Simulation summary

compound; symmetry; system; method; specific surface energy [J m⁻²]
Al5P4As; R3m; (11-20) surface, 7.8 Å film; DFT (LDA); 1.0